At the LDA level, Sb-doped polar orthorhombic ZrO2 (Pca2₁) with Sb on 18.8% of cation sites and charge-compensating vacancies on 4.69% of O sites (no applied stress, one quasirandom Zr26Sb6O61 supercell, single-domain homogeneous reversal, Pbcm-mediated, O crossing from one side of the cation planes to the other) (remark: not checked against measurements) shows a ΔEsw (switching barrier) of 140.5 meV per formula unit, an energy of the switched state referenced to the as-built state, dopants staying on the same sites of 45.3 meV per formula unit and a Ps = ΔP/2 along the c axis of 72.2 μC cm⁻². At the r²SCAN level, Cl at the Σ17 (530)[001] symmetric tilt grain boundary in bcc Mo (one solute atom per 0.87 nm²) (remark: this method missed its lab check) shows a segregation energy at the preferred site with respect to the substitutional position in bulk Mo (negative = exothermic) of -2.05 eV.